## Ru2 Zn1 Zr1 [P4/mmm]
BEEF-vdW results
lowest q = 0 optical phonon frequency ν_opt (minus sign if imaginary): 84.65 1/cm

## BaIrSiO6 [P312]
HSE06 hybrid DFT results
lowest q = 0 optical phonon frequency ν_opt (minus sign if imaginary): 87.73 1/cm

## vanadium carbide [Cmcm]
PET-OMat-S (machine-learned potential) results
lowest q = 0 optical phonon frequency ν_opt (minus sign if imaginary): -404.6 1/cm

## Be1 Cd1 S4 Zn2 [P-42m], in the unit cell of BeZn2CdSe4
r2SCAN meta-GGA results
lowest q = 0 optical phonon frequency ν_opt (minus sign if imaginary): 76.31 1/cm
average ε∞: 5.376
long-wavelength index of refraction (isotropic average): 2.319
birefringence Δn (ne − no): -0.018

## As1 Ca2 P1 S6 [R3]
HSE06+D3(BJ) results
lowest q = 0 optical phonon frequency ν_opt (minus sign if imaginary): 47.43 1/cm

## MnCuZn6 [P4/mmm], +2% biaxial strain in the (001) plane, other dimensions held
r2SCAN meta-GGA results
lowest q = 0 optical phonon frequency ν_opt (minus sign if imaginary): 73.04 1/cm

## Be2Sn2P3Sb [C2]
DFT (PBEsol) results
lowest q = 0 optical phonon frequency ν_opt (minus sign if imaginary): 80.88 1/cm

## F6 Hg1 Na3 [R3], external pressure of 16 GPa
PET-MAD-S 1.6 (machine-learned potential) results
lowest q = 0 optical phonon frequency ν_opt (minus sign if imaginary): 97.25 1/cm

## In1 Ni2 Y1 [P6_3/mmc]
DFT (PBEsol) results
lowest q = 0 optical phonon frequency ν_opt (minus sign if imaginary): 83.71 1/cm
ab-plane electron-phonon resistivity at 300 K: 18.45 μΩ cm
phonon-limited electrical resistivity ρc at 300 K: 28.08 μΩ cm
λe-ph: 0.369
average distance an electron travels between collisions at 300 K: 5.697 nm

## Al3 As3 Ga1 Sb1 [P3m1], (0001) biaxial strain, ε = +1.2%
HSE06 hybrid DFT results
lowest q = 0 optical phonon frequency ν_opt (minus sign if imaginary): 47.93 1/cm

## CaMgIn2 [Fm-3m]
DFT (PBEsol) results
lowest q = 0 optical phonon frequency ν_opt (minus sign if imaginary): 82.37 1/cm

## Cd1 Cs1 F6 Li1 [P312]
PET-MAD-S 1.6 (machine-learned potential) results
lowest q = 0 optical phonon frequency ν_opt (minus sign if imaginary): 59.84 1/cm

## Au6 Sb1 Sn1 [Fm-3m]
PET-OMat-S (machine-learned potential) results
lowest q = 0 optical phonon frequency ν_opt (minus sign if imaginary): 31.65 1/cm

## Ca2 Hf1 Sb4 Ta1 [P2/m]
HSEsol results
lowest q = 0 optical phonon frequency ν_opt (minus sign if imaginary): 40.84 1/cm

## Al5PAs4 [R3m]
DFT (PBEsol) results
lowest q = 0 optical phonon frequency ν_opt (minus sign if imaginary): 51.83 1/cm
average lattice thermal conductivity at 300 K: 47.19 W m-1 K-1
phonon thermal conductivity κph in the plane normal to c at 300 K: 52.72 W m-1 K-1
orientation-averaged phonon thermal conductivity at 300 K for isotopically pure material: 47.19 W m-1 K-1
long-wavelength index of refraction (isotropic average): 3.041

## Ag2 Al1 [Cmc2_1]
r2SCAN meta-GGA results
lowest q = 0 optical phonon frequency ν_opt (minus sign if imaginary): 64.14 1/cm

## GePb2Te3 [P-3m1], at 6 GPa
CAM-B3LYP results
lowest q = 0 optical phonon frequency ν_opt (minus sign if imaginary): -76.93 1/cm

## Al1 In2 N5 Y2 [R-3m]
PET-OMAD-S (machine-learned potential) results
lowest q = 0 optical phonon frequency ν_opt (minus sign if imaginary): 74.36 1/cm

## YRhIn2 [Cmcm]
HISS results
lowest q = 0 optical phonon frequency ν_opt (minus sign if imaginary): 85.06 1/cm

## HfTaAl2 [Cmmm]
SevenNet-0 (machine-learned potential) results
remark: doubtful: it relaxed to a cell whose proportions differ from the given one's by over 8%
lowest q = 0 optical phonon frequency ν_opt (minus sign if imaginary): 61.32 1/cm

## Ga1 Gd3 O1 [Pm-3m], -3.6% uniaxial deformation along [001], cell otherwise fixed
DFT (PBEsol) results
remark: not the ground state
lowest q = 0 optical phonon frequency ν_opt (minus sign if imaginary): 94.55 1/cm

## Hf1 N1 Sc2 [Immm], (001) biaxial strain, ε = +1.2%
r2SCAN meta-GGA results
lowest q = 0 optical phonon frequency ν_opt (minus sign if imaginary): 153.7 1/cm

## BiIn2SbTe6 [Cm], +4.5% shear strain between [100] and [010]
r2SCAN+D3(BJ) results
lowest q = 0 optical phonon frequency ν_opt (minus sign if imaginary): 33.50 1/cm

## Cd4 Se5 Sn1 [I4/mmm], +1% uniaxial strain parallel to [110]
PET-MAD-S 1.6 (machine-learned potential) results
lowest q = 0 optical phonon frequency ν_opt (minus sign if imaginary): 30.52 1/cm

## Pd1 Pt1 Te2 [Pmmm]
PET-OMat-S (machine-learned potential) results
lowest q = 0 optical phonon frequency ν_opt (minus sign if imaginary): 75.77 1/cm

## InGaAlSb3 [Cmc21]
PET-MAD-S 1.6 (machine-learned potential) results
lowest q = 0 optical phonon frequency ν_opt (minus sign if imaginary): 33.71 1/cm
average lattice thermal conductivity at 300 K: 12.21 W m-1 K-1
orientation-averaged phonon thermal conductivity at 300 K for isotopically pure material: 12.31 W m-1 K-1

## Ag8 Cu1 Ni1 [Cmmm], (001) biaxial strain, ε = +3%
EAM (force field) results
lowest q = 0 optical phonon frequency ν_opt (minus sign if imaginary): 50.70 1/cm

## VMoNbS6 [Cm], +2% biaxial strain in the (001) plane, other dimensions held
r2SCAN+D3(BJ) results
lowest q = 0 optical phonon frequency ν_opt (minus sign if imaginary): 117.7 1/cm

## Bi1 F1 Te1 [P3m1], +1.6% uniaxial strain parallel to [11-20]
HSE06+D3 results
lowest q = 0 optical phonon frequency ν_opt (minus sign if imaginary): 68.94 1/cm

## H6 Mg2 Sr1 [P4/mmm], external pressure of 16 GPa
r2SCAN meta-GGA results
lowest q = 0 optical phonon frequency ν_opt (minus sign if imaginary): -331.1 1/cm
average ε∞: 3.577
long-wavelength index of refraction (isotropic average): 1.891
birefringence Δn (ne − no): -0.110

## Hf2TiGeO8 [C222], on the lattice of Hf2SnGeO8
r2SCAN meta-GGA results
remark: doubtful: two programs disagree under PBEsol
lowest q = 0 optical phonon frequency ν_opt (minus sign if imaginary): 33.42 1/cm

## ordered Sc0.5Ga0.5N [R-3m], +1% uniaxial strain parallel to [0001]
DFT (PBEsol) results
lowest q = 0 optical phonon frequency ν_opt (minus sign if imaginary): 128.7 1/cm
average lattice thermal conductivity at 300 K: 9.983 W m-1 K-1
phonon thermal conductivity κph in the plane normal to c at 300 K: 10.81 W m-1 K-1
lattice contribution to the c-axis thermal conductivity at 300 K: 8.334 W m-1 K-1
orientation-averaged phonon thermal conductivity at 300 K for isotopically pure material: 10.03 W m-1 K-1